[TASK] interstitial H near the interface of orthorhombic Hf0.5Zr0.5O2(100) on amorphous Al2O3, 2.1 Å into the amorphous Al2O3 from interface 2, bonded to 1 O at charge +1, bonded to 1 Al at charge -1 (remark: one site in one model; the same calculation in HSE06 missed its lab check): trap level E_t(+1/-1) referenced to E_V of orthorhombic Hf0.5Zr0.5O2 = 3.39 eV
[r2SCAN+rVV10] GaMe3 adsorbed on TiN(111), with a full layer of F in the places of the next N, not dissociated, surface concentration 1.08E14 cm-2 (remark: an idealized termination): Q_Bader(adsorbate), net = 0.03 e, work function change upon adsorption = 0.15 eV